DFT results

Calculations on In substituting for Zr in ZrO2 in Pca21 (1 in 8) with LDA yield a net spin moment of the cell of 0.974 μB.
With r2SCAN, we obtain for nickel-site palladium (site 2 of 2) in alpha-nickel molybdate (1 in 4) a net spin moment of the cell of 8 μB and a largest spin moment on one atom of 1.673 μB.
Calculations on a neutral vacancy on the strontium sublattice in O6SbSr2Tl in R-3, no. 148 (30-atom cell) with TASK yield a net spin moment of the cell of 1.996 μB and a largest spin moment on one atom of 0.307 μB.
With r2SCAN+rVV10, we obtain for a neutral vacancy on the barium sublattice (site 1 of 2) in Ba3OSi in Imma, no. 74 (30-atom cell) (remark: doubtful: the moment doesn't fit the electron count, so bands are partly filled on this k-mesh) a net spin moment of the cell of 0.963 μB and a largest spin moment on one atom of 0.302 μB.